DFT results

At the r²SCAN level, Hf(HPO3)2 (space group P-3m1) shows a volume of 13.0 Å³ per atom.
At the r²SCAN level, KIr2Ge2 (space group I4/mmm, no. 139) shows a density of 9.57 g/cm³, a cohesive energy of 4.93 eV/atom and a states at Fermi level of 0.405 per eV per atom.
At the r²SCAN level, Ba2AlNbO6 (space group Fm-3m, no. 225) shows an electronic permittivity by r2SCAN of 4.53.
According to r²SCAN, Ca2H3Br (space group P63/mmc) has a formation energy of -1.09 eV per atom.
At the HSE (33% exact exchange) with PBEsol spin-orbit shift level, ZnTe with 10^17.45 arsenic dopant atoms per cubic centimetre, synthesized at 530 °C with the anion share set to 0.47 shows an acceptor level of 0.0481 eV.
At the r2SCAN+rVV10 level, CuAuO3 (space group Cc) shows a magnetic moment of 0.00 μB per atom.
According to GGA-PBEsol, BaPdAs (space group P213, no. 198) has a formation energy of -0.96 eV per atom.
At the r²SCAN level, a (210)-oriented CsCl-type MgRh surface shows a surface energy of 1.91 J/m².
According to r2SCAN+D3, LaBr2F (space group P63/mmc, no. 194) has a density of 4.88 g/cm³ and an energy above competing phases of 1 meV/atom.
According to r²SCAN, CaCoAlO4 (space group P21/m, no. 11) has a volume of 10.7 Å³ per atom.
At the r²SCAN level, LiReN2 (space group P63/mmc, no. 194) shows a density of 10.04 g/cm³, an energy above competing phases of -237 meV/atom and a cohesive energy of 5.34 eV/atom.
According to r²SCAN, Heusler LuCu2In has a formation energy of -0.35 eV per atom.